## α-quartz SiO2 in No. 154, P_Si-B_Si pair, q = +1, point group C1
r2SCAN results
average P–O bond length over 4 bonds to the defect P: 1.534 angstrom
average B–O bond length over 3 bonds to the defect B: 1.440 angstrom
total spin magnetic moment: 1 μ_B